Simulation summary

formula & symmetry & theory & result \\
\hline
Ba2FeCmO6 & Fm-3m & r2SCAN+U & imaginary part of the interband dielectric function at 3 eV 1.4; imaginary part of the interband dielectric function at 5 eV 1.4 \\
Fe2ZrAl & Fm-3m & DFT-r2SCAN & imaginary part of the interband dielectric function at 0.5 eV 65; imaginary part of the interband dielectric function at 0.75 eV 42; imaginary part of the interband dielectric function at 1 eV 38; imaginary part of the interband dielectric function at 1.25 eV 33; imaginary part of the interband dielectric function at 1.5 eV 21; imaginary part of the interband dielectric function at 2 eV 15 \\
TmRhGe & Pnma & DFT-r2SCAN & imaginary part of the interband dielectric function at 0.5 eV 38; imaginary part of the interband dielectric function at 0.75 eV 34; imaginary part of the interband dielectric function at 1 eV 28; imaginary part of the interband dielectric function at 1.25 eV 24; imaginary part of the interband dielectric function at 1.5 eV 19; imaginary part of the interband dielectric function at 2 eV 13 \\
V5Mo7 & C2/m & DFT-r2SCAN & imaginary part of the interband dielectric function at 3 eV 22; imaginary part of the interband dielectric function at 5 eV 16 \\
Hf2ZrRh3 & P-3m1 & DFT-r2SCAN & imaginary part of the interband dielectric function at 3 eV 9.7; imaginary part of the interband dielectric function at 5 eV 13 \\
Hf3TiAl8 & R3m & DFT-r2SCAN & imaginary part of the interband dielectric function at 0.5 eV 68; imaginary part of the interband dielectric function at 0.75 eV 46; imaginary part of the interband dielectric function at 1 eV 33; imaginary part of the interband dielectric function at 1.25 eV 32; imaginary part of the interband dielectric function at 1.5 eV 32; imaginary part of the interband dielectric function at 2 eV 33 \\
LaPtIn3 & I4mm & DFT-r2SCAN & imaginary part of the interband dielectric function at 0.5 eV 40; imaginary part of the interband dielectric function at 0.75 eV 32; imaginary part of the interband dielectric function at 1 eV 29; imaginary part of the interband dielectric function at 1.25 eV 27; imaginary part of the interband dielectric function at 1.5 eV 26; imaginary part of the interband dielectric function at 2 eV 17 \\
HfZrTiPd4P4 & Pm & DFT-r2SCAN & imaginary part of the interband dielectric function at 0.5 eV 20; imaginary part of the interband dielectric function at 0.75 eV 28; imaginary part of the interband dielectric function at 1 eV 29; imaginary part of the interband dielectric function at 1.25 eV 25; imaginary part of the interband dielectric function at 1.5 eV 26; imaginary part of the interband dielectric function at 2 eV 23 \\
LaNb2Ga4 & I4/mmm & DFT-r2SCAN & imaginary part of the interband dielectric function at 0.5 eV 49; imaginary part of the interband dielectric function at 0.75 eV 36; imaginary part of the interband dielectric function at 1 eV 29; imaginary part of the interband dielectric function at 1.25 eV 21; imaginary part of the interband dielectric function at 1.5 eV 19; imaginary part of the interband dielectric function at 2 eV 21 \\
CaCu4Ag8 & I4/mmm & DFT-r2SCAN & imaginary part of the interband dielectric function at 3 eV 5.7; imaginary part of the interband dielectric function at 5 eV 3.6 \\
Ti4SnC3 & P63/mmc & DFT-r2SCAN & imaginary part of the interband dielectric function at 0.5 eV 28; imaginary part of the interband dielectric function at 0.75 eV 37; imaginary part of the interband dielectric function at 1 eV 33; imaginary part of the interband dielectric function at 1.25 eV 27; imaginary part of the interband dielectric function at 1.5 eV 22; imaginary part of the interband dielectric function at 2 eV 24 \\
Y4ZnTe3 & Cmmm & r2SCAN+rVV10 & imaginary part of the interband dielectric function at 0.5 eV 45; imaginary part of the interband dielectric function at 0.75 eV 29; imaginary part of the interband dielectric function at 1 eV 22; imaginary part of the interband dielectric function at 1.25 eV 16; imaginary part of the interband dielectric function at 1.5 eV 11; imaginary part of the interband dielectric function at 2 eV 7.2 \\